Simulation summary

* tetragonal (P42/nmc) HfO2 with Ni on 3.12% of the cation sites and compensating vacancies on 1.56% of the O sites, stress-free, one quasi-random Hf31NiO63 cell: PBEsol (remark: not checked against measurements; the tetragonal cell is distorted, and is tetragonal only on average) shortest edge length of the pseudo-cubic unit cell 5.055 Å, middle pseudocubic lattice parameter 5.057 Å, largest of the three pseudocubic cell lengths 5.153 Å